Computed values

GGA-PBE predicts that intermetallic TaW₃ [R3̄m, rhombohedral] has an average DOS within approximately ±0.2 eV of the Fermi level of 0.363 states/eV per atom, an average Fermi velocity of 7.486 10⁵ m/s, an isotropic shear modulus μ (Hill approximation) of 123.5 GPa, a Hill-averaged Young's modulus of 322.4 GPa, an elastic stiffness c11 of 439.3 GPa and an elastic stiffness c12 of 191.8 GPa.
WC predicts that the (110) surface plane of intermetallic Ni₃Cu₂Al₅ [P4/mmm, tetragonal] (8.3 Å thick layer) has an average DOS within approximately ±0.2 eV of the Fermi level of 0.395 states/eV per atom.
GGA-PBE predicts that the (110) surface of MoCrAl [I4mm] (8.8 Å film) (remark: doubtful) has an average DOS within approximately ±0.2 eV of the Fermi level of 0.800 states/eV per atom.
r2SCAN+rVV10 gives the (100) surface plane of Co₂NiSi₆ (cobalt nickel silicide) [I4/mmm, tetragonal] (3.8 Å thick layer) (remark: doubtful: the cell's symmetry or starting geometry may have kept it from a lower structure) an average DOS within approximately ±0.2 eV of the Fermi level of 0.429 states/eV per atom.
LDA predicts that MoSiC2 [P63mc] has an average DOS within approximately ±0.2 eV of the Fermi level of 0.352 states/eV per atom.
GGA-PBEsol gives the (001) surface plane of bcc elemental iron [Im3̄m, cubic] (10.1 Å thick layer) an average DOS within approximately ±0.2 eV of the Fermi level of 1.127 states/eV per atom, a spin polarisation in the vicinity of the Fermi level of -14.23 % and a largest local magnetic moment (spin contribution) of 2.913 μB.
GGA-PBEsol predicts that the (110) surface plane of RuCoSi₂ (ruthenium cobalt silicide) [P4/mmm, tetragonal] (6.1 Å thick layer) has an average DOS within approximately ±0.2 eV of the Fermi level of 0.407 states/eV per atom.
GGA-PBEsol gives the (110) surface plane of cupric selenide [F4̄3m, cubic] (3.8 Å thick layer) an average DOS within approximately ±0.2 eV of the Fermi level of 1.063 states/eV per atom.
GGA-PBE predicts that the (101̄0) surface plane of Al₂CNTi₄ [P3̄m1, trigonal] (13.1 Å thick layer) has an average DOS within approximately ±0.2 eV of the Fermi level of 0.663 states/eV per atom.
GGA-PBEsol predicts that the (112̄0) surface plane of HfZrC₂ (hafnium zirconium carbide) [P6̄m2, hexagonal] (5.0 Å thick layer) (remark: doubtful) has an average DOS within approximately ±0.2 eV of the Fermi level of 0.541 states/eV per atom.
MS2 predicts that the (101̄0) surface plane of hexagonal Laves phase zirconium dialuminide (9.2 Å thick layer) has an average DOS within approximately ±0.2 eV of the Fermi level of 0.542 states/eV per atom.
LDA gives ZrSnSe4 [C2/m] an average DOS within approximately ±0.2 eV of the Fermi level of 0.274 states/eV per atom.